r2SCAN predicts that Pt on Si's site in 4H-SiC (P63mc) (on the hexagonal site of Si, net spin 1 μB at charge +1 and 2 μB at charge 0) (remark: the spin is unsure; such barriers missed their lab check, and real ones can be far lower) has an activation barrier for capture of an electron at charge +1, Marcus model of 2.09 eV and a Marcus barrier height for hole trapping at the defect with charge 0 of 0.34 eV. binary-encounter-Bethe (BEB) theory on Hartree-Fock orbitals with an ωB97M-V threshold predicts that gaseous GaMe2(NHtBu) (name: (tert-butylamido)dimethylgallium) (remark: not checked against measurements) has an electron-impact ionisation rate coefficient for Maxwellian electrons at kT = 2 eV of 5.4e-16 m³/s, an electron-impact ionisation rate coefficient for Maxwellian electrons at kT = 3 eV of 4.1e-15 m³/s, an electron-impact ionisation rate coefficient for Maxwellian electrons at kT = 5 eV of 2.7e-14 m³/s and an electron-impact ionisation rate coefficient for Maxwellian electrons at kT = 10 eV of 1.4e-13 m³/s. rev-vdW-DF2 gives AlClI3 adsorbed on Al-terminated Al3Ti(110) (remark: a bond is so stretched that an adsorbate may be little more than its pieces) a shortest Al-Ti distance (adsorbate Al, surface Ti) of 2.69 Å, a minimum Al-Al bond length between adsorbate and surface of 2.93 Å, a shortest I-Al distance (adsorbate I, surface Al) of 2.85 Å, an Al-Cl bond length of the adsorbed species of 2.18 Å and an Al-I bond length of the adsorbed species of 2.64 Å. HSE06 predicts that H interstitial in an amorphous Ta2O5 stack sandwiched between TiN(001) electrodes, with 5.2 more O atoms per nm² (10.4 Å from the outer electrode plane, interface 2, amorphous Ta2O5 region, 8.6×10¹³ per cm²) (remark: one site in one model; includes a wider rearrangement of the stack; only one void was searched; not checked against measurements) has an E_f(EF,electrode) relative to molecular H2 of -0.12 eV. r2SCAN+rVV10 on rev-vdW-DF2 geometries predicts that isolated Bi atom on defective free-standing ML 1H-NbS2 (one V_S, upper S sublayer) (remark: this method missed its lab check; noisy, as this method makes the sheet falsely magnetic) has a binding energy at the global-minimum site with respect to the free atom, positive if bound of 2.55 eV, a ΔETS for atom permeation, referenced to the gas-phase atom of 2.43 eV, an energy at the global minimum site vs. adatom on the pristine sheet of -0.47 eV and an energy relative to an adatom on the pristine sheet at the transition state for passing through of 4.52 eV. r2SCAN ΔSCF on r2SCAN+rVV10 geometries gives a surface O atom (bonded to H and 2 Al; donating an H bond to Br; 2.4 Å below the adsorbate-free surface's top heavy atom) beside reacted HBr (split into Br (with no bond to the surface) and H (on O)) on amorphous Al2O3 with 7.2 OH per nm² (coverage 0.90 per nm²) (remark: its lab check passed, but had no case like this; one small patch, and a learned potential made the glass; the surface is metastable, as it has a lower form; other products may be lower) an O 1s binding energy (referenced to the vacuum level of the adsorbate-free surface, calibrated to one measured line) of 538.07 eV, a ΔBE(O 1s) vs. the substrate peak of 2.04 eV, an initial-state part of BE(O 1s) − BE(substrate O 1s) of 1.52 eV and a final-state relaxation term in BE(O 1s) − BE(substrate O 1s) of 0.52 eV. LDA gives Mg-substituted Pbca Hf0.5Zr0.5O2 (antipolar orthorhombic), Mg/(all cations) = 3.12%, compensating O vacancy site fraction = 1.56% (lattice-matched to the polar phase's (111) plane under -1% biaxial strain, own minimum-energy orientation, cation disorder from a single Zr16Hf15MgO63 SQS) (remark: not checked against measurements) a pseudocubic lattice parameter, shortest axis of 4.960 Å, an intermediate pseudocubic lattice constant of 5.010 Å and a longest edge of the pseudocubic cell of 5.173 Å. LAK on r2SCAN geometries gives a Ga atom (bonded to 5 O; to 4 O without the defect; 3.86 Å from the defect) at an O vacancy holding one H (charge +1; as H on metal; the missing O was bonded to 3 Ga; nearest metals Ga at 1.7 Å, Ga at 2.7 Å, Zn at 3.2 Å, Ga at 3.3 Å and Zn at 3.5 Å) in amorphous In-Ga-Zn oxide (In:Ga:Zn = 1:2:1) (remark: such values missed their lab check; a learned potential made the glass) a ⁷¹Ga NMR quadrupolar coupling parameter C_Q of 14.0 MHz. r2SCAN predicts that the I2-type BSF on (0001) in Os (#194) (2% biaxial tensile strain in the plane) (remark: not checked against measurements) has a planar fault energy of 915 mJ/m². scalar-relativistic r2SCAN gives a free pair of neutral molybdenum and gold atoms (for the lowest-energy unrestricted determinant found) a N↑ − N↓ at 0.8 Å separation of 5, a N↑ − N↓ at 0.9 Å separation of 5, a N↑ − N↓ at 1 Å separation of 5, a N↑ − N↓ at 1.1 Å separation of 3, a N↑ − N↓ at 1.2 Å separation of 3 and a N↑ − N↓ at 1.3 Å separation of 3. r2SCAN predicts that (111) cleavage through a layer of substitutional Re on Cu sites in Cu (#225) (Re at the cleaved surface after relaxation, Re areal density 4.52 nm⁻², i.e. 1 per 4 in-plane primitive cells, uncharged cell, interlayer spacing 2.06 Å at the cut) has an electron work function (of the face with Re) of 5.0 eV. transition-state theory on r2SCAN+rVV10 predicts that the reaction Mo(MeCp)(CO)2(NO) → Mo(MeCp)(CO)2(NO)* (between the inhibitors; Mo(MeCp)(CO)2(NO) = dicarbonyl(methylcyclopentadienyl)(nitrosyl)molybdenum) at a full inhibitor layer of butanethiol (bound by BuSH → C4H9S* + ½ H2; 5.9 per nm²), less one molecule per cell, on bare Mo(110) (1.54 nm² cell, gas at 10 Pa) (remark: not checked against measurements; from a constrained structure, not a true saddle; other bonds change too; the inhibitors move aside, over an unknown barrier; the top may be a constrained point on the way into the layer; with estimated vibrations) has a log10 of net reaction events per site per second at 150 °C, disregarding competing reactions of -8.4, a log10 of net reaction events per site per second at 250 °C, disregarding competing reactions of -7.2 and a log10 of net reaction events per site per second at 350 °C, disregarding competing reactions of -6.3.